Calculated properties

With DFT-PBEsol, we obtain for the band of the O-H stretch of weakly hydrogen-bonded OH bonded to Si (the lower in wavenumber of 2 such; one mode per cell) at the reacting site before the step O-H* + Hf(MeCp)2Me(OMe) → O-Hf(MeCp)Me(OMe)* + MeCpH on (101)-oriented alpha-cristobalite SiO₂ with 4.9 Q3 Si-OH surface sites per nm² (supercell cross-section 1.6 nm²) (remark: not checked against measurements; rough, from few k-points) a per-cell infrared absorption intensity summed over x and y in the surface plane of 540 km/mol.